Computed values

Task: estimate the r2SCAN meta-GGA result for interstitial Co in In2Al4O9 in P-3c1 (remark: with one Al atom pushed out of its site).
Answer: volume that one added Co atom takes up 20.3 Å³

Q: What does r2SCAN meta-GGA give for an interstitial cobalt atom in HgCd2O3 in R-3m, #166?
A: The volume that one added Co atom takes up is 16.3 Å³ and the change of the cell's net moment with one Co atom added is 2.12 μB.

Q: What does r²SCAN+rVV10 give for interstitial Co in Cd4SeS3 in Pmn21?
A: The volume that one added Co atom takes up is 13.0 Å³ and the change of the cell's net moment with one Co atom added is 1.27 μB.

Q: What does r²SCAN+rVV10 give for an interstitial cobalt atom in MgCd2Se2S in Cmc2_1, #36?
A: The volume that one added Co atom takes up is 9.3 Å³ and the change of the cell's net moment with one Co atom added is 1.12 μB.

Q: What does DFT-LDA give for interstitial Co in Ru2Ge3 in Pbcn?
A: The volume that one added Co atom takes up is 10.9 Å³ and the change of the cell's net moment with one Co atom added is 0.90 μB.

Q: What does r2SCAN meta-GGA give for an interstitial cobalt atom in Rh2WO6 in P4_2/mnm, #136?
A: The volume that one added Co atom takes up is 12.1 Å³.

Q: What does r²SCAN+rVV10 give for an interstitial cobalt atom in In4As3P in P-43m, #215?
A: The volume that one added Co atom takes up is 16.5 Å³ and the change of the cell's net moment with one Co atom added is 1.87 μB.

Task: estimate the r2SCAN meta-GGA result for an interstitial cobalt atom in Pd5Al2Si in Pbam, #55.
Answer: volume that one added Co atom takes up 28.1 Å³ and change of the cell's net moment with one Co atom added 1.65 μB